Computed values

Calculations on monoclinic IrRuO$_4$ (#14) with vdW-DF yield a density of states within about 0.4 eV of the Fermi energy of 0.580 states/eV per atom.

Calculations on hexagonal NiRhCo$_2$P$_2$ (#189) with PBE (remark: doubtful) yield a density of states within about 0.4 eV of the Fermi energy of 0.797 states/eV per atom and a spin polarization P close to the Fermi level of -43.99 %.

Calculations on orthorhombic NbAg$_3$Se$_4$ (#46) with PBEsol yield a density of states within about 0.4 eV of the Fermi energy of 0.322 states/eV per atom and a relative energy vs. P$\bar{4}$3m ordering of 195.6 meV/atom.

Calculations on monoclinic VTiO$_4$ (#7) (uniaxial strain ε = -0.75% along [010]) with PBEsol yield a density of states within about 0.4 eV of the Fermi energy of 0.378 states/eV per atom, a spin polarization P close to the Fermi level of 82.62 %, a largest local spin magnetic moment μ$_{spin}$ of 0.713 Bohr magnetons, an elastic strain energy of 0.235 meV/atom and a uniaxial tensile stress (negative in compression) of -1.017 GPa.

Calculations on cubic GaW$_4$Te$_8$ (#216) with r²SCAN+rVV10 (remark: doubtful: the average over energy may be far from the value at the Fermi level itself, and can even change the other way) yield a density of states within about 0.4 eV of the Fermi energy of 0.393 states/eV per atom.

Calculations on cubic ZrHfH$_4$ (#227) with PBEsol yield a density of states within about 0.4 eV of the Fermi energy of 0.346 states/eV per atom and a relative energy vs. R$\bar{3}$m ordering of 2.792 meV/atom.

Calculations on hexagonal VSeS (#187) with optB86b-vdW yield a density of states within about 0.4 eV of the Fermi energy of 0.537 states/eV per atom, a spin polarization P close to the Fermi level of -12.80 % and a largest local spin magnetic moment μ$_{spin}$ of 0.748 Bohr magnetons.

With AM05, we obtain for Pd3Ni4Ge4Si (I4mm) (-1% biaxial strain in the (001) plane) a density of states within about 0.4 eV of the Fermi energy of 0.418 states/eV per atom.

Calculations on TaWMo2Se8 (Pmm2) (+1.2% biaxial strain in the (010) plane) with PBE+D3(BJ) (remark: doubtful) yield a density of states within about 0.4 eV of the Fermi energy of 0.265 states/eV per atom.

With PBEsol, we obtain for rhombohedral Ga (#166) a density of states within about 0.4 eV of the Fermi energy of 0.272 states/eV per atom.

With PBEsol, we obtain for pyrite-type PdSb$_2$ (uniaxial strain ε = -2% along [110]) a density of states within about 0.4 eV of the Fermi energy of 0.332 states/eV per atom, an elastic strain energy of 2.114 meV/atom and a uniaxial tensile stress (negative in compression) of -1.413 GPa.

Calculations on B2NP (P3m1) (at 2 GPa) with PBEsol (remark: doubtful: the average over energy may be far from the value at the Fermi level itself, and can even change the other way) yield a density of states within about 0.4 eV of the Fermi energy of 0.231 states/eV per atom.

Calculations on orthorhombic NiSi (#65) with MS2 yield a density of states within about 0.4 eV of the Fermi energy of 0.312 states/eV per atom.

With PBE, we obtain for monoclinic RuNbO$_4$ (#14) (under 4 GPa pressure) (remark: doubtful) a density of states within about 0.4 eV of the Fermi energy of 0.543 states/eV per atom and a spin polarization P close to the Fermi level of -43.52 %.

With RPBE, we obtain for trigonal InCuNi (#156) (under 5 GPa pressure) a density of states within about 0.4 eV of the Fermi energy of 0.486 states/eV per atom.

With WC, we obtain for cubic Os$_2$RbO$_6$ (#227) a density of states within about 0.4 eV of the Fermi energy of 0.602 states/eV per atom.

Calculations on SrFeO2 (P4/mmm) (spins alternating (100) planes) with LDA (remark: doubtful) yield a density of states within about 0.4 eV of the Fermi energy of 0.674 states/eV per atom.

Calculations on orthorhombic VTaTi$_2$S$_8$ (#35) (+1.5% (100) biaxial strain, out-of-plane dimension fixed) with PBEsol yield a density of states within about 0.4 eV of the Fermi energy of 0.472 states/eV per atom, a spin polarization P close to the Fermi level of 36.15 %, a largest local spin magnetic moment μ$_{spin}$ of 1.038 Bohr magnetons, an elastic strain energy of 5.561 meV/atom and an avg. in-plane stress (+ = tension) of 3.228 GPa.

Calculations on Si7C6Ge (Imm2) (+0.8% uniaxial strain along [001]) with LDA yield a density of states within about 0.4 eV of the Fermi energy of 0.073 states/eV per atom.

With LAK, we obtain for trigonal In$_6$N$_5$P (#156) ((0001)-plane biaxial strain: -1.6%) a density of states within about 0.4 eV of the Fermi energy of 0.052 states/eV per atom.

Calculations on monoclinic Co$_5$Pt$_3$Si$_8$ (#8) with PBE yield a density of states within about 0.4 eV of the Fermi energy of 0.296 states/eV per atom.

With PBE, we obtain for orthorhombic In$_2$Mg$_2$Ba$_4$Si$_3$Ge (#42) a density of states within about 0.4 eV of the Fermi energy of 0.477 states/eV per atom.

Calculations on monoclinic TaFeO$_2$Se$_2$ (#10) (uniaxial strain ε = -0.75% along [001]) with AM05 yield a density of states within about 0.4 eV of the Fermi energy of 0.522 states/eV per atom and a largest local spin magnetic moment μ$_{spin}$ of 3.122 Bohr magnetons.

With PBE+D3(BJ), we obtain for trigonal Sn$_3$VS$_4$Se$_4$ (#164) (uniaxial strain ε = -2% along [1$\bar{1}$00]) a density of states within about 0.4 eV of the Fermi energy of 0.247 states/eV per atom, a spin polarization P close to the Fermi level of 63.95 %, a largest local spin magnetic moment μ$_{spin}$ of 1.246 Bohr magnetons, an elastic strain energy of 2.711 meV/atom and a uniaxial tensile stress (negative in compression) of -1.987 GPa.

Calculations on orthorhombic TiPO$_4$ (#63) ((010)-plane biaxial strain: +1%) with r2SCAN (remark: doubtful) yield a density of states within about 0.4 eV of the Fermi energy of 0.213 states/eV per atom.

With LDA, we obtain for hexagonal Pb$_3$La$_5$C (#193) (remark: doubtful) a density of states within about 0.4 eV of the Fermi energy of 0.872 states/eV per atom.

With r2SCAN, we obtain for orthorhombic PdPt$_3$Si$_2$ (#38) a density of states within about 0.4 eV of the Fermi energy of 0.178 states/eV per atom.

With PBE+D3(BJ), we obtain for trigonal W$_3$TaS$_4$Se$_4$ (#156) (-1.5% [1$\bar{1}$00] uniaxial strain, lateral dimensions fixed) a density of states within about 0.4 eV of the Fermi energy of 0.197 states/eV per atom, an elastic strain energy of 2.941 meV/atom and a uniaxial tensile stress (negative in compression) of -3.354 GPa.

Calculations on trigonal SnSTe (#156) (uniaxial strain ε = +3% along [0001]) with revPBE+D3 yield a density of states within about 0.4 eV of the Fermi energy of 0.328 states/eV per atom.

With r2SCAN, we obtain for trigonal C2 Ga1 V1 (P3m1, #156) (remark: doubtful: the average over energy may be far from the value at the Fermi level itself, and can even change the other way) a density of states within about 0.4 eV of the Fermi energy of 0.311 states/eV per atom.

With TPSS, we obtain for Co (Fm-3m) (remark: doubtful) a density of states within about 0.4 eV of the Fermi energy of 2.256 states/eV per atom.

Calculations on orthorhombic Ni$_2$PtTiSi$_8$ (#65) with BLYP yield a density of states within about 0.4 eV of the Fermi energy of 0.414 states/eV per atom.